compound & space group & case & functional & remark & highest zone-center phonon [cm-1] \\
\hline
FeMgSrH6 & No. 216 & at the lattice parameters of BaMgFeH6 & GGA-PBEsol & doubtful; without LO-TO splitting & 1705 \\
Fe2RhPd & P4/mmm & - & MACE-MPA-0 (machine-learned potential) & not the ground state; without LO-TO splitting & 223 \\